Simulation summary

crystal  space group  case  experimental value  theory  remark  result
Co2MoWB2  Pmn21, No. 31  -  -  r2SCAN  -  volume 10.1 A^3/atom
Ga18Zn3TaTi6  R-3, No. 148  -  -  r2SCAN  -  volume 15.2 A^3/atom
BaIn2Te4  I422  neutral In vacancy, In-rich  -  r2SCAN  -  formation energy 3.00 eV
pyroxmangite (MnSiO3)  -  -  MnSiO3 (clinopyroxene P21/c): bulk modulus = 102 GPa  r2SCAN+U  -  B0 99 GPa
BiKO3  R-3c, No. 167  -  -  r2SCAN  -  magnetic moment per atom 0.00 μ_B/atom
RhNiMg2As2  P-4m2, No. 115  (111) face, no spin  -  r2SCAN  -  surface energy per unit area 0.78 J/m2
Ga2CoMg  P21/c, No. 14  -  -  r2SCAN  -  volume 14.9 A^3/atom
SnPd3K2Se6  R-3m, No. 166  -  -  r2SCAN  -  calculated density 5.19 g/cm3; E_coh 3.44 eV/atom
Zr6Sn2C  P21/c  (011) surface  -  r2SCAN  -  surface energy per unit area 1.40 J/m2
Au6Pd17Ti3Mg2  P4/mmm, No. 123  -  -  r2SCAN  -  E_f -0.49 eV/atom
olivine-type Ca2SiS4  -  -  -  r2SCAN  -  calculated density 2.27 g/cm3; energy relative to the most stable decomposition products -41 meV/atom; E_coh 4.71 eV/atom
Ti3Cr3In2Tl4Se16  P-1, No. 2  -  -  r2SCAN  the magnetic order is undecided  maximum magnetic moment on an individual atom 2.91 μB; saturation magnetic polarisation Js 0.04 T; abs(P(EF)) 18 %; energetic preference for ferromagnetism over the lowest-lying alternative ordering -5.2 meV per magnetic atom
Mg8Zn8Sn8Ge8AsN31  P1  (101) surface  -  r2SCAN  may be polar  surface energy per unit area 1.55 J/m2
Hg4NiMg  Cmmm, No. 65  -  -  r2SCAN  -  volume 20.3 A^3/atom
Ga2CaSe4  C2/m, No. 12  -  -  HSE06  -  calculated min. direct gap 2.14 eV
Nb3Ti2N6  P63/mcm, No. 193  -  -  r2SCAN  -  E_f -1.52 eV/atom